{"compound": "Sn3Ge4Si3", "space_group": "Cm", "method": "DFT-r2SCAN", "shortest Sn nearest-neighbour distance [Å]": 2.566, "longest Sn–X distance (X = first-shell neighbor) [Å]": 2.781}
{"compound": "monoclinic zirconium tungsten tin sulfide ZrWSn2S8", "space_group": "C2/m, no. 12", "method": "DFT-r2SCAN", "shortest Sn nearest-neighbour distance [Å]": 2.595, "longest Sn–X distance (X = first-shell neighbor) [Å]": 2.623}
{"compound": "monoclinic Ag2CuSn intermetallic", "space_group": "P21/m, no. 11", "method": "DFT-r2SCAN", "shortest Sn nearest-neighbour distance [Å]": 2.700, "longest Sn–X distance (X = first-shell neighbor) [Å]": 3.315}
{"compound": "SnZrGe2Si2N8", "space_group": "Pm", "method": "DFT-PBE", "shortest Sn nearest-neighbour distance [Å]": 1.993, "longest Sn–X distance (X = first-shell neighbor) [Å]": 2.053}